DFT results

According to DFT-HSE06, Ag1 Ba2 O4 (I4/mmm) has a bulk modulus of 99 GPa.

According to DFT-HSE06, Co1 Rh7 (Fm$\bar{3}$m) (remark: not the ground state) has a bulk modulus of 262 GPa.

According to PET-OMAD-S (machine-learned potential), Ir1 Rh2 S6 Te3 (C2/m) has a bulk modulus of 96 GPa.

At the PET-MAD-S 1.6 (machine-learned potential) level, Cu2 Hg1 Se2 Si1 Te2 (C2) shows a bulk modulus of 57 GPa.